Q: What does PBEsol ΔSCF on r2SCAN+rVV10 geometries give for a C atom (in C9H24HfN3; bonded to 3 H and C; one of 3 alike) of the adsorbed product of the step Si-H* + Hf(NEtMe)4 → Si-Hf(NEtMe)3* + HNEtMe on Si(111) with a full monolayer of H, one bound to each top Si atom (areal coverage of 0.87 per square nanometer) (remark: not checked against measurements; the product may have lower forms)?
A: The C 1s XPS chemical shift with respect to C bonded to 3 H and one C in gaseous tetrakis(ethylmethylamido)hafnium is -0.31 eV.

Q: What does r2SCAN+rVV10 give for the etch step SOCl2(g) → Cl (on 1 Hf) + SOCl (on 1 Hf and 1 O) (SOCl2 breaking its S-Cl bond) on pristine amorphous HfO2 surface (lateral cell area of 1.19 nm²) (remark: one patch of a glass that a learned potential made)?
A: The zero-point energy correction to the activation barrier, relative to the adsorbed state is -0.01 eV, the zero-point energy correction to the transition-state energy, relative to the separated reactants is 0.01 eV, the ΔZPE_ads (before reaction) is 0.02 eV and the reaction ZPE change, ΔZPE_rxn (product minus separated reactants) is 0.04 eV.